DFT results

amorphous In-Ga-Zn oxide (In:Ga:Zn = 2:2:1), Zn atom (bonded to 5 O; 2.76 Å from the defect) at interstitial H (charge +1; as a hydroxyl; nearest metals Ga at 2.4 Å, In at 2.5 Å, Zn at 2.8 Å, Ga at 2.9 Å and In at 3.4 Å) | r2SCAN (remark: such values missed their lab check; a learned potential made the glass) | ⁶⁷Zn quadrupole coupling C_Q (eQV_zz/h) -21.3 MHz | ηQ 0.74
a-Ga-Zn-O (cation ratio Ga:Zn = 1:5), Zn atom (bonded to 4 O; 3.90 Å from the defect) at an O vacancy holding one H (charge -1; as H on metal; the missing O was bonded to 4 Zn; nearest metals Zn at 1.7 Å, Zn at 2.1 Å, Zn at 2.2 Å, Zn at 2.7 Å and Ga at 3.1 Å) | LAK on r2SCAN geometries (remark: such values missed their lab check; a learned potential made the glass; it may ionize in a larger cell; metals trap two of the electrons, and in HSE06 such forms are almost never as stable as charge +1) | ⁶⁷Zn quadrupole coupling C_Q (eQV_zz/h) -15.1 MHz
amorphous InGaZnO₄ cooled from the melt at 270 K/ps, Zn atom (bonded to 4 O; to 5 O without the defect; 2.53 Å from the defect) at an O vacancy (charge 0; the missing O was bonded to 1 In, 1 Ga and 1 Zn; nearest metals Ga at 1.6 Å, In at 2.4 Å, Zn at 2.5 Å, Zn at 2.8 Å and In at 3.0 Å) | LAK on r2SCAN geometries (remark: such values missed their lab check; a learned potential made the glass; it may ionize in a larger cell) | ⁶⁷Zn quadrupole coupling C_Q (eQV_zz/h) 42.5 MHz
amorphous In-Ga-Zn oxide (In:Ga:Zn = 3:1:2), Zn atom (bonded to 4 O at 1.91 to 2.00 Å) (the lower in coupling of 2 such), defect-free, quenched sample 1 | r2SCAN (remark: such values missed their lab check; a learned potential made the glass) | ⁶⁷Zn quadrupole coupling C_Q (eQV_zz/h) 14.4 MHz | ηQ 0.65
amorphous In-Ga-Zn oxide (In:Ga:Zn = 3:2:1), Zn atom (bonded to 4 O; to 5 O without the defect; 2.89 Å from the defect) at an O vacancy (charge 0; the missing O was bonded to 2 In and 1 Zn; nearest metals In at 1.6 Å, In at 2.3 Å, Ga at 2.8 Å, Zn at 2.9 Å and Ga at 3.4 Å) | r2SCAN (remark: such values missed their lab check; a learned potential made the glass) | ⁶⁷Zn quadrupole coupling C_Q (eQV_zz/h) 42.7 MHz | ηQ 0.53
amorphous InGaZnO_x (In/Ga/Zn molar ratio 2/3/1), Zn atom (bonded to 5 O at 1.94 to 2.15 Å), melt-quench model no. 1, without defects | LAK on r2SCAN geometries (remark: such values missed their lab check; a learned potential made the glass) | ⁶⁷Zn quadrupole coupling C_Q (eQV_zz/h) -15.1 MHz
amorphous InGaZnO_x (In/Ga/Zn molar ratio 5/1/3), Zn atom (bonded to 4 O; 3.42 Å from the defect) at an O vacancy holding one H (charge +1; as H on metal; the missing O was bonded to 2 In, 1 Ga and 1 Zn; nearest metals Ga at 2.0 Å, In at 2.3 Å, In at 2.5 Å, Zn at 2.5 Å and In at 3.4 Å) | LAK on r2SCAN geometries (remark: such values missed their lab check; a learned potential made the glass) | ⁶⁷Zn quadrupole coupling C_Q (eQV_zz/h) -16.7 MHz
amorphous Ga-Zn oxide (Ga:Zn = 1:2), Zn atom (bonded to 4 O; 3.27 Å from the defect) at an O vacancy holding one H (charge -1; as H on metal; the missing O was bonded to 4 Zn; nearest metals Zn at 1.6 Å, Zn at 1.8 Å, Zn at 1.9 Å, Zn at 2.1 Å and Zn at 2.9 Å) | HSE06 on r2SCAN geometries (remark: such values missed their lab check; a learned potential made the glass; it may ionize in a larger cell; metals trap two of the electrons, and in HSE06 such forms are almost never as stable as charge +1) | ⁶⁷Zn quadrupole coupling C_Q (eQV_zz/h) -8.3 MHz
amorphous InGaZnO_x (In/Ga/Zn molar ratio 1/3/6), Zn atom (bonded to 4 O; 3.99 Å from the defect) at an O vacancy holding one H (charge +1; as H on metal; the missing O was bonded to 1 Ga and 3 Zn; nearest metals Zn at 1.7 Å, Zn at 1.9 Å, Zn at 2.2 Å, Ga at 2.9 Å and Zn at 2.9 Å) | r2SCAN (remark: such values missed their lab check; a learned potential made the glass) | ⁶⁷Zn quadrupole coupling C_Q (eQV_zz/h) -17.8 MHz | ηQ 0.30
amorphous InGaZnO_x (In/Ga/Zn molar ratio 5/1/6), Zn atom (bonded to 5 O; 3.51 Å from the defect) at interstitial H (charge -1; as H on metal; nearest metals In at 1.9 Å, Zn at 1.9 Å, Zn at 3.0 Å, In at 3.1 Å and In at 3.3 Å) | r2SCAN (remark: such values missed their lab check; a learned potential made the glass; usually not the lowest form at this charge) | ⁶⁷Zn quadrupole coupling C_Q (eQV_zz/h) 23.2 MHz | ηQ 0.85
amorphous InGaZnO_x (In/Ga/Zn molar ratio 1/1/2), Zn atom (bonded to 4 O; 2.72 Å from the defect) at interstitial H (charge -1; as H on metal; nearest metals Ga at 1.7 Å, In at 1.9 Å, Zn at 2.7 Å, In at 3.1 Å and Zn at 3.2 Å) | r2SCAN (remark: such values missed their lab check; a learned potential made the glass; usually not the lowest form at this charge) | ⁶⁷Zn quadrupole coupling C_Q (eQV_zz/h) 19.1 MHz | ηQ 0.19
a-In-Zn-O (cation ratio In:Zn = 1:3), Zn atom (bonded to 5 O at 2.00 to 2.17 Å), melt-quench model no. 1, without defects | r2SCAN with semicore states (remark: such values missed their lab check; a learned potential made the glass) | ⁶⁷Zn quadrupole coupling C_Q (eQV_zz/h) 17.4 MHz